Compound & Space group & Theory & Result \\
\hline
Nb1 O7 Tb3 & Cmcm & r2SCAN meta-GGA & degree of elongation of the equilibrium particle shape 1.16; flatness of the minimum-surface-energy crystal shape 1.12; fraction of the Wulff shape covered by the predominant {hkl} family 57 %; surface energy weighted by Wulff facet area fractions 1.03 J/m2; 5 nm particle formation energy -3.514 eV per atom; particle sphericity from the Wulff construction 0.86 \\
Al2 Pb1 S4 & Cccm & r2SCAN meta-GGA & degree of elongation of the equilibrium particle shape 2.65; flatness of the minimum-surface-energy crystal shape 1; fraction of the Wulff shape covered by the predominant {hkl} family 56 %; surface energy weighted by Wulff facet area fractions 0.28 J/m2; 5 nm particle formation energy -1.063 eV per atom; particle sphericity from the Wulff construction 0.81 \\
Cu1 S2 Tm1 & P3m1 & r2SCAN meta-GGA & degree of elongation of the equilibrium particle shape 1 \\